DFT results

amorphous Si3N4 with 4.3 NH2 and 4.3 NH per nm², MoCl5 adsorbed on a full inhibitor layer of methanesulfonic acid (bound by MeSO3H + NH2* → CH3SO3* + NH3; 3.4 per nm²), less one molecule per cell,, 1.16 nm² cell; transition-state theory on r²SCAN+rVV10 (remark: not checked against measurements; one patch of a glass that a learned potential made; the slab has a lower form; with estimated vibrations); Arrhenius activation energy of molecular desorption (400 °C) 1.11 eV; log10 of the prefactor of molecular desorption in s⁻¹ (400 °C) 19.1; log10 of the rate constant of molecular desorption in s⁻¹ (250 °C) 8.3; log10 of the rate constant of molecular desorption in s⁻¹ (400 °C) 10.7; log10 of the rate constant of molecular desorption in s⁻¹ (550 °C) 12.2
Ge(100)(2×1) with two F atoms per dimer (one on each Ge), etch step (*Ge)2GeF2 + HF(g) → (*Ge)GeF3 + *GeH (HF breaking the Ge-Ge back bond; once the site has reacted with 1 F2), computational cell spanning 1.28 nm² in the surface plane; r²SCAN+rVV10 (remark: not checked against measurements); adsorption energy before reaction (negative if bound) -0.57 eV; reaction energy (from the separated reactants to the product) -0.03 eV
free-standing HfO2 slab (parent phase: monoclinic P21/c, orientation: (001), cation layers: 6), 2 O per face in a 26 Å² surface unit cell, each replaced with 2 F; HSE06 on r²SCAN+rVV10 geometries (remark: this method missed its lab check; the k-mesh can miss a band edge); ionisation energy (from the bulk band edge, mean of both faces) 10.34 eV
reactant complex of the gas-phase silylation Cu(iPr-amd) + Si2H6 → Cu(SiH3) + SiH3N(C(CH3)(NCH(CH3)2))(CH(CH3)2), singlet; iPr-amd: N,N'-diisopropylacetamidinate; ωB97X-D3(BJ); Si-N distance (bond that the reaction forms) 3.54 Å; Si-N Mayer bond order (bond that the reaction forms) 0.03